[r²SCAN on r²SCAN+rVV10 geometries] bare Cu(111), intact adsorbed PMe3, coverage 1.14 per nm²: post-adsorption work function φ = 3.48 eV
[DFT (r2SCAN)] amorphous In-Zn-O with In:Zn = 1:1, Zn atom (bonded to 4 O; 3.98 Å from the defect) at an O vacancy holding one H (charge +1; as H on metal; the missing O was bonded to 2 In and 1 Zn; nearest metals In at 2.0 Å, Zn at 2.1 Å, In at 2.2 Å, In at 3.1 Å and Zn at 3.7 Å) (remark: such values missed their lab check; a learned potential made the glass): ⁶⁷Zn quadrupolar coupling constant C_Q = 10.5 MHz, EFG asymmetry parameter η = 0.83
[LAK on r²SCAN geometries] amorphous InGaZnO4 of low density (4.75 g/cm³), Ga atom (bonded to 4 O; 2.30 Å from the defect) at interstitial H (charge -1; as a hydroxyl; nearest metals Ga at 2.3 Å, Zn at 2.5 Å, Ga at 2.7 Å, Ga at 2.8 Å and Zn at 3.0 Å) (remark: such values missed their lab check; a learned potential made the glass; it may ionize in a larger cell; metals trap two of the electrons, and in HSE06 such forms are almost never as stable as charge +1; includes a lasting rearrangement of the glass): ⁷¹Ga quadrupole coupling C_Q (eQV_zz/h) = -14.0 MHz
[rev-vdW-DF2] SiMe3(OEt) adsorbed on bare Mo(110), coverage 0.89 per nm², intact: shortest O(adsorbate)-Mo(surface) bond length = 2.38 Å